First-principles data

formula	symmetry	case	method	remark	result	experimental value
ZnSbO$_2$Cl	P2$_1$/m, no. 11	-	AMSET without the carriers' screening of phonons (r2SCAN's bands fitted to HSE06's, with spin-orbit coupling)	-	POP share of the total hole scattering rate at 600 K (pure crystal) 99 %; AMSET peak σS² along the most favorable axis divided by σS² along the least favorable axis at equal p-type doping and 600 K 4.1; AMSET best-axis power factor S²σ at optimal hole doping at 600 K 2.5 μW/(cm K²); AMSET-predicted p-type electrical conductivity at a carrier density of 10¹⁹ cm⁻³ and T = 600 K 4 S/cm; hole mobility at p = 10¹⁹ cm⁻³ and 600 K (AMSET) 2 cm2/V·s	-
BaPdS$_2$	Cmcm, no. 63	-	HSE06, with r2SCAN's spin-orbit correction	-	theoretical band gap energy E$_g$ of the photodiode material 1.31 eV	-
SrV2O6	Pnma	(100) surface	r2SCAN	-	specific surface energy 0.60 J/m²	-
YAl$_7$N$_8$	Cm, no. 8	-	r2SCAN	-	cell volume per atom 11.3 Å³/atom	-
Zn$_4$B$_6$O$_{13}$	I-43m, no. 217	-	HSE06	-	theoretical E$_{gap}$ 5.47 eV	band gap = 5.8 eV
ScTi$_9$N$_{10}$	P-1, no. 2	-	r2SCAN	-	crystallographic density D$_x$ 5.31 g/cm³; decomposition energy ΔE$_d$ (compound minus competing phases) 5 meV per atom; E$_{coh}$ per atom 6.67 eV per atom; DOS at E$_F$ 0.38 per eV per atom	-
Ti$_3$Co$_5$	Im-3m, no. 229	-	r2SCAN	-	cell volume per atom 12.6 Å³/atom	-
Sr2YNbO6	P21/c	-	r2SCAN	-	theoretical Kane energy at the minimum direct band gap 0.00 eV	-
SrCa3O4	C2/m	temperature: 300	r2SCAN	-	c-axis phonon thermal conductivity κ$_{ph}$ at room temperature (Boltzmann transport equation, r²SCAN meta-GGA) 6.45 W/mK	-
tetragonal double perovskite Sr$_2$GaSbO$_6$	-	(103)-oriented surface	r2SCAN	may be polar	specific surface energy 1.39 J/m²	-
SmAgO$_2$	R-3m, no. 166	-	HSEsol	-	cell volume per atom 17.3 Å³/atom	-
ZrGeO$_4$	I4$_1$/amd, no. 141	-	r2SCAN	-	crystallographic density D$_x$ 5.34 g/cm³; decomposition energy ΔE$_d$ (compound minus competing phases) 23 meV per atom; E$_{coh}$ per atom 6.23 eV per atom	-
B2 ScIr	Pm-3m, no. 221	(100)-oriented surface	r2SCAN	-	WF 3.65 eV	-
Ti$_4$SiN$_3$	P6$_3$/mmc, no. 194	-	r2SCAN	-	r2SCAN resistivity of a square wire of width 8 nm at room temperature, including any spin-orbit correction 47.8 uOhm cm; Drude momentum relaxation time of electrons at room temperature in r2SCAN, with any spin-orbit coupling correction included 7.1 fs; phonon-limited resistivity at 77 K from the Ziman formula (r2SCAN, including any spin-orbit correction) 2.96 uOhm cm; Drude plasma frequency from r2SCAN, SOC-corrected where applicable 4.33 eV; phonon-limited (1/ρ)(dρ/dT) at room temperature 0.439 % per K; resistivity along the most resistive direction divided by that along the least resistive (r²SCAN, any spin-orbit correction included) 1.10	-
Fe$_2$O$_2$(TeO$_3$)	P2$_1$/c, no. 14	-	r2SCAN+U	-	crystallographic density D$_x$ 5.25 g/cm³; decomposition energy ΔE$_d$ (compound minus competing phases) 1 meV per atom	-
V5Te8	C2/m	(20-1) surface	r2SCAN	-	specific surface energy 0.45 J/m²	-
Tb$_3$AlS$_6$	Cmc2$_1$, no. 36	-	r2SCAN+rVV10	-	lattice thermal conductivity along the a axis at room temperature from the Boltzmann transport equation with r2SCAN 4.22 W/mK; BTE-calculated b-direction phonon thermal conductivity κ$_{ph}$ at room temperature in r2SCAN 3.15 W/mK; c-axis phonon thermal conductivity κ$_{ph}$ at room temperature (Boltzmann transport equation, r²SCAN meta-GGA) 4.21 W/mK; phonon MFP at 50% of cumulative κ$_L$ at room temperature from the Boltzmann transport equation with r2SCAN 83.4 nm; isotopically pure average lattice thermal conductivity at room temperature (r2SCAN, BTE) 3.87 W/mK; Γ$_{4ph}$/Γ$_{total}$ of heat-carrying phonons at room temperature (r2SCAN, BTE) 4.4 %	-
Na4Fe(As3O9)2·4H2O	P-1	-	Boltzmann equation in r2SCAN+U	-	mean relative phonon linewidth at room temperature (r2SCAN+U) 26.1 %	-
monoclinic MgWO$_4$	-	-	HSE06	-	ε$_{inf}$ 3.89; lowest zone-centre optical mode frequency 97 cm^-1; frequency of the highest optical mode at the Γ point (LO–TO splitting included) 945 cm^-1	-
wolframite-type ScTaO$_4$	-	-	the Bethe-Salpeter equation (on r2SCAN's bands)	-	BSE binding energy of the lowest singlet exciton 0.872 eV; ΔE$_{ST}$ 104.0 meV; splitting between the lowest singlet and the first non-dark singlet 111 meV; E(first bright exciton) − E(S$_1$) 176 meV	-
monoclinic Cu2SiS3	Cc	-	r2SCAN	-	enthalpy of formation -0.55 eV per atom	-
Hf2TiO6	C2/c	(311) surface	r2SCAN	-	specific surface energy 1.17 J/m²	-
zircon-type TbVO$_4$	-	(100)-oriented surface	r2SCAN	-	specific surface energy 0.65 J/m²	-
Hf4NbN4	I4/m	-	Eliashberg theory (on r2SCAN's linear response, with PBEsol's spin-orbit correction)	-	electron–phonon coupling constant times mean square phonon energy (r2SCAN, including any spin–orbit correction) 736 meV²; r2SCAN logarithmically averaged phonon energy ħω_log, with the spin-orbit coupling correction if any 25.7 meV	-
LaRu2Ge2	I4/mmm	-	r2SCAN+rVV10	-	spin polarization of the current (negative for minority spin) 0.00 %; rms Fermi velocity 5.57 10⁵ m/s; minimum plasma energy ħω_p over all directions 3.17 eV; product of bulk resistivity and electron mean free path 17.4 10⁻¹⁶ Ω m²; (ρλ)_min (best transport axis) 10.3 10⁻¹⁶ Ω m²; ρλ figure of merit along the least favorable axis 26.3 10⁻¹⁶ Ω m²	-
Sr2B2O5	P21/c	-	r2SCANh	-	theoretical direct gap E$_g$^dir 5.82 eV; crystallographic density D$_x$ 3.76 g/cm³; decomposition energy ΔE$_d$ (compound minus competing phases) 5 meV per atom	-
MgZn$_2$Te$_3$	Cc, no. 9	-	r2SCAN+rVV10	-	largest eigenvalue of κ$_{lat}$ (r2SCAN, phonon BTE, T = 300 K) 12.63 W/mK	-
Mg$_4$In$_3$	Immm, no. 71	-	r2SCAN	-	enthalpy of formation -0.12 eV per atom	-
CeSiO$_4$	I4$_1$/amd, no. 141	-	BSE on r2SCAN	-	X-ray linear dichroism (XLD) at the oxygen K edge 0.566 Mb; E$_{CBM}$ − E$_{peak}$ for the first O K-edge XANES peak (BSE) 1.2 eV	-
Ti$_3$Ru	Fm-3m, no. 225	-	r2SCAN	-	highest magnetic moment on any atom 1.23 μ_B; net magnetization 0.53 T; unsigned degree of spin polarisation at E$_F$ 1 %; energy of the lowest non-ferromagnetic order relative to the ferromagnetic state 21 meV per magnetic atom	-
TlCuHfS$_3$	Cmcm, no. 63	-	r2SCAN+rVV10	-	enthalpy of formation -1.18 eV per atom	-
MoO$_3$	Pbcn, no. 60	(010)-oriented surface	PBEsol	may be polar	specific surface energy 1.38 J/m²	-